DFT results

At the PBEsol ΔSCF on r2SCAN geometries level, C on P's site next to Se on P's site in zinc-blende InP [F-43m] (charge 0, atom: Se with 4 In at 2.71 to 2.80 Å, part of the defect) (remark: such values missed their lab check, which had only other elements; one k-point can split like atoms by about 0.3 eV) shows a Se 3d core-level shift with respect to Se_P in the +1 charge state of -0.30 eV.